First-principles data

- V4NiPd in Cmmm: r2SCAN lattice parameter a 3.967 Å, lattice constant b 12.07 Å, c 3.238 Å, calculated density 7.901 g/cm^3, average nearest-neighbor distance ⟨d_NN⟩ 2.561 Å, shortest V–neighbor distance in the first coordination shell 2.561 Å